Calculated properties

Compound  Space group  Case  Functional  Remark  Lattice thermal conductivity at 300 K (1e17 defects/cm³) [W/(m K)]  Lattice thermal conductivity at 300 K (1e18 defects/cm³) [W/(m K)]  Lattice thermal conductivity at 300 K (1e19 defects/cm³) [W/(m K)]  Lattice thermal conductivity at 300 K (1e20 defects/cm³) [W/(m K)]
3C-SiC  F-43m  Ta on C's site, charge +3, Ta relaxed off the site, like an interstitial beside a vacancy, no free-carrier scattering  PBEsol (partly with r²SCAN force constants) + T-matrix and Boltzmann transport  the same calculation in r2SCAN missed its lab check on dopants that give free carriers; the defect's scattering is probably a little low; may not be converged in the phonon mesh  475  426  278  104